Simulation summary

Calculations on p-type transport in Au2F8Sr [I422, no. 97] with HSE06 with spin–orbit coupling (remark: The holes are so heavy that they may hop rather than move in bands, which the calculation assumes) yield a Seebeck coefficient at 300 K (doping 1e+18 per cm³) of 791 μV/K, a Seebeck coefficient at 300 K (doping 1e+19 per cm³) of 592 μV/K, a Seebeck coefficient at 300 K (doping 1e+20 per cm³) of 396 μV/K and a Seebeck coefficient at 300 K (doping 1e+21 per cm³) of 210 μV/K. Calculations on free carriers (electrons) in CaGeO5Ti [C2/c, no. 15] with r²SCAN with spin–orbit coupling yield a Seebeck coefficient at 300 K (doping 1e+18 per cm³) of -529 μV/K, a Seebeck coefficient at 300 K (doping 1e+19 per cm³) of -333 μV/K, a Seebeck coefficient at 300 K (doping 1e+20 per cm³) of -158 μV/K and a Seebeck coefficient at 300 K (doping 1e+21 per cm³) of -72 μV/K. With HSE06 with spin–orbit coupling, we obtain for free carriers (electrons) in HfMg2O4 [C2/m, no. 12] a Seebeck coefficient at 300 K (doping 1e+18 per cm³) of -416 μV/K, a Seebeck coefficient at 300 K (doping 1e+19 per cm³) of -224 μV/K and a Seebeck coefficient at 300 K (doping 1e+20 per cm³) of -76 μV/K. Calculations on p-type transport in beta-silver mercury iodide with r²SCAN with spin–orbit coupling yield a Seebeck coefficient at 300 K (doping 1e+18 per cm³) of 509 μV/K, a Seebeck coefficient at 300 K (doping 1e+19 per cm³) of 317 μV/K, a Seebeck coefficient at 300 K (doping 1e+20 per cm³) of 151 μV/K and a Seebeck coefficient at 300 K (doping 1e+21 per cm³) of 45 μV/K. Calculations on electrons in Y2ScIn3Te6 [C2/m] with HSE06 with spin–orbit coupling yield a Seebeck coefficient at 300 K (doping 1e+18 per cm³) of -11 μV/K, a Seebeck coefficient at 300 K (doping 1e+19 per cm³) of -97 μV/K, a Seebeck coefficient at 300 K (doping 1e+20 per cm³) of -186 μV/K and a Seebeck coefficient at 300 K (doping 1e+21 per cm³) of -51 μV/K. Calculations on p-type transport in BLiO4Si [I-4, no. 82] with r²SCAN with spin–orbit coupling yield a Seebeck coefficient at 300 K (doping 1e+18 per cm³) of 760 μV/K, a Seebeck coefficient at 300 K (doping 1e+19 per cm³) of 562 μV/K, a Seebeck coefficient at 300 K (doping 1e+20 per cm³) of 366 μV/K and a Seebeck coefficient at 300 K (doping 1e+21 per cm³) of 187 μV/K. Calculations on free carriers (electrons) in CuInMg2Se4 [Cm, no. 8] with HSE06 with spin–orbit coupling yield a Seebeck coefficient at 300 K (doping 1e+18 per cm³) of -253 μV/K, a Seebeck coefficient at 300 K (doping 1e+19 per cm³) of -96 μV/K and a Seebeck coefficient at 300 K (doping 1e+20 per cm³) of -28 μV/K. With r²SCAN with spin–orbit coupling, we obtain for free carriers (electrons) in F6SnTl2 [P-3m1, no. 164] a Seebeck coefficient at 300 K (doping 1e+18 per cm³) of -490 μV/K, a Seebeck coefficient at 300 K (doping 1e+19 per cm³) of -295 μV/K, a Seebeck coefficient at 300 K (doping 1e+20 per cm³) of -122 μV/K and a Seebeck coefficient at 300 K (doping 1e+21 per cm³) of -33 μV/K. Calculations on free carriers (electrons) in Ga3InO6 [P-1, no. 2] with HSE06 with spin–orbit coupling yield a Seebeck coefficient at 300 K (doping 1e+18 per cm³) of -321 μV/K, a Seebeck coefficient at 300 K (doping 1e+19 per cm³) of -141 μV/K and a Seebeck coefficient at 300 K (doping 1e+20 per cm³) of -38 μV/K. With r²SCAN with spin–orbit coupling, we obtain for free carriers (electrons) in CdHg2SSe2 [Cmc21, no. 36] (remark: The undoped crystal's own electrons and holes change the coefficient by 10 μV/K or more up to 10¹⁸ per cm³ at 600 K and up to 10¹⁹ at 900 K, and the second set's often at heavier doping and lower temperature too. Those values hang on the gap, and on giving electrons and holes the same relaxation time. r2SCAN usually makes a gap too narrow. HSE06 gives these bands a gap of 0.54 eV) a Seebeck coefficient at 300 K (doping 1e+18 per cm³) of -90 μV/K and a Seebeck coefficient at 300 K (doping 1e+19 per cm³) of -41 μV/K. With r²SCAN with spin–orbit coupling, we obtain for electrons in BaAu2GeTe4 [I222] (remark: The undoped crystal's own electrons and holes change the coefficient by 10 μV/K or more up to 10¹⁹ per cm³ at 300 K, up to 10²⁰ at 600 K and up to 10²⁰ at 900 K, and the second set's often at heavier doping and lower temperature too. Those values, of which some even have their sign reversed, hang on the overlap, and on giving electrons and holes the same relaxation time. r2SCAN can close a real gap. HSE06 gives these bands a gap of 0.11 eV) a Seebeck coefficient at 300 K (doping 1e+18 per cm³) of 3 μV/K, a Seebeck coefficient at 300 K (doping 1e+19 per cm³) of -16 μV/K, a Seebeck coefficient at 300 K (doping 1e+20 per cm³) of -58 μV/K and a Seebeck coefficient at 300 K (doping 1e+21 per cm³) of -35 μV/K. Calculations on electrons in Mg3WO6 [R-3] with r²SCAN with spin–orbit coupling (remark: The electrons are so heavy that they may hop rather than move in bands, which the calculation assumes) yield a Seebeck coefficient at 300 K (doping 1e+18 per cm³) of -761 μV/K, a Seebeck coefficient at 300 K (doping 1e+19 per cm³) of -563 μV/K, a Seebeck coefficient at 300 K (doping 1e+20 per cm³) of -366 μV/K and a Seebeck coefficient at 300 K (doping 1e+21 per cm³) of -178 μV/K. Calculations on holes in Ac2O3 [P-3m1] with HSE06 with spin–orbit coupling yield a Seebeck coefficient at 300 K (doping 1e+18 per cm³) of 740 μV/K, a Seebeck coefficient at 300 K (doping 1e+19 per cm³) of 542 μV/K, a Seebeck coefficient at 300 K (doping 1e+20 per cm³) of 345 μV/K and a Seebeck coefficient at 300 K (doping 1e+21 per cm³) of 157 μV/K. With HSE06 with spin–orbit coupling, we obtain for p-type transport in Nb2O8Sr3 [R-3m, no. 166] a Seebeck coefficient at 300 K (doping 1e+18 per cm³) of 759 μV/K, a Seebeck coefficient at 300 K (doping 1e+19 per cm³) of 561 μV/K, a Seebeck coefficient at 300 K (doping 1e+20 per cm³) of 363 μV/K and a Seebeck coefficient at 300 K (doping 1e+21 per cm³) of 169 μV/K. Calculations on p-type transport in SSeZn2 [P-4m2, no. 115] with r²SCAN with spin–orbit coupling yield a Seebeck coefficient at 300 K (doping 1e+18 per cm³) of 493 μV/K, a Seebeck coefficient at 300 K (doping 1e+19 per cm³) of 304 μV/K, a Seebeck coefficient at 300 K (doping 1e+20 per cm³) of 149 μV/K and a Seebeck coefficient at 300 K (doping 1e+21 per cm³) of 57 μV/K. With r²SCAN with spin–orbit coupling, we obtain for free carriers (electrons) in Cd2HgO3 [R-3m, no. 166] (remark: The undoped crystal's own electrons and holes change the coefficient by 10 μV/K or more up to 10¹⁸ per cm³ at 600 K and up to 10¹⁹ at 900 K, and the second set's often at heavier doping and lower temperature too. Those values hang on the gap, and on giving electrons and holes the same relaxation time. r2SCAN usually makes a gap too narrow. HSE06 gives these bands a gap of 1.35 eV) a Seebeck coefficient at 300 K (doping 1e+18 per cm³) of -290 μV/K, a Seebeck coefficient at 300 K (doping 1e+19 per cm³) of -119 μV/K and a Seebeck coefficient at 300 K (doping 1e+20 per cm³) of -32 μV/K. With r²SCAN with spin–orbit coupling, we obtain for free carriers (electrons) in Ag2CdS2Se2Sn [Fmm2, no. 42] (remark: The undoped crystal's own electrons and holes change the coefficient by 10 μV/K or more up to 10¹⁸ per cm³ at 600 K and up to 10¹⁹ at 900 K, and the second set's often at heavier doping and lower temperature too. Those values hang on the gap, and on giving electrons and holes the same relaxation time. r2SCAN usually makes a gap too narrow. HSE06 gives these bands a gap of 0.91 eV) a Seebeck coefficient at 300 K (doping 1e+18 per cm³) of -195 μV/K, a Seebeck coefficient at 300 K (doping 1e+19 per cm³) of -68 μV/K and a Seebeck coefficient at 300 K (doping 1e+20 per cm³) of -24 μV/K. Calculations on p-type transport in AuBiOS [C2/m, no. 12] with r²SCAN with spin–orbit coupling (remark: The undoped crystal's own electrons and holes change the coefficient by 10 μV/K or more up to 10²⁰ per cm³ at 300 K, up to 10²⁰ at 600 K and up to 10²⁰ at 900 K, and the second set's often at heavier doping and lower temperature too. Those values hang on the overlap, and on giving electrons and holes the same relaxation time. r2SCAN can close a real gap. HSE06 gives these bands a gap of 0.03 eV) yield a Seebeck coefficient at 300 K (doping 1e+18 per cm³) of 48 μV/K, a Seebeck coefficient at 300 K (doping 1e+19 per cm³) of 50 μV/K, a Seebeck coefficient at 300 K (doping 1e+20 per cm³) of 51 μV/K and a Seebeck coefficient at 300 K (doping 1e+21 per cm³) of 26 μV/K. Calculations on free carriers (electrons) in MoN3Y [P21/m, no. 11] with HSE06 with spin–orbit coupling yield a Seebeck coefficient at 300 K (doping 1e+18 per cm³) of -485 μV/K, a Seebeck coefficient at 300 K (doping 1e+19 per cm³) of -290 μV/K, a Seebeck coefficient at 300 K (doping 1e+20 per cm³) of -118 μV/K and a Seebeck coefficient at 300 K (doping 1e+21 per cm³) of -36 μV/K. Calculations on electrons in InGaS2 [I4/mcm] with r²SCAN with spin–orbit coupling (remark: The undoped crystal's own electrons and holes change the coefficient by 10 μV/K or more up to 10¹⁹ per cm³ at 300 K, up to 10²⁰ at 600 K and up to 10²⁰ at 900 K, and the second set's often at heavier doping and lower temperature too. Those values hang on the overlap, and on giving electrons and holes the same relaxation time. r2SCAN can close a real gap. HSE06 gives these bands no gap) yield a Seebeck coefficient at 300 K (doping 1e+18 per cm³) of -1 μV/K, a Seebeck coefficient at 300 K (doping 1e+19 per cm³) of -7 μV/K and a Seebeck coefficient at 300 K (doping 1e+20 per cm³) of -31 μV/K. With HSE06 with spin–orbit coupling, we obtain for electrons in TiRhAs [Pnma] a Seebeck coefficient at 300 K (doping 1e+18 per cm³) of 22 μV/K, a Seebeck coefficient at 300 K (doping 1e+19 per cm³) of 17 μV/K, a Seebeck coefficient at 300 K (doping 1e+20 per cm³) of -30 μV/K and a Seebeck coefficient at 300 K (doping 1e+21 per cm³) of -20 μV/K. With HSE06 with spin–orbit coupling, we obtain for free carriers (electrons) in Ba3In2O16P4 [P21/c, no. 14] a Seebeck coefficient at 300 K (doping 1e+18 per cm³) of -405 μV/K, a Seebeck coefficient at 300 K (doping 1e+19 per cm³) of -214 μV/K and a Seebeck coefficient at 300 K (doping 1e+20 per cm³) of -68 μV/K. Calculations on holes in K2SrCdSb2 [Pmc21] with r²SCAN with spin–orbit coupling (remark: The undoped crystal's own electrons and holes change the coefficient by 10 μV/K or more up to 10¹⁸ per cm³ at 600 K and up to 10¹⁹ at 900 K, and the second set's often at heavier doping and lower temperature too. Those values hang on the gap, and on giving electrons and holes the same relaxation time. r2SCAN usually makes a gap too narrow. HSE06 gives these bands a gap of 0.73 eV) yield a Seebeck coefficient at 300 K (doping 1e+18 per cm³) of 421 μV/K, a Seebeck coefficient at 300 K (doping 1e+19 per cm³) of 235 μV/K, a Seebeck coefficient at 300 K (doping 1e+20 per cm³) of 98 μV/K and a Seebeck coefficient at 300 K (doping 1e+21 per cm³) of 24 μV/K. With HSE06 with spin–orbit coupling, we obtain for free carriers (electrons) in Ag3PSe4 [I-42m, no. 121] a Seebeck coefficient at 300 K (doping 1e+18 per cm³) of -248 μV/K, a Seebeck coefficient at 300 K (doping 1e+19 per cm³) of -93 μV/K and a Seebeck coefficient at 300 K (doping 1e+20 per cm³) of -26 μV/K.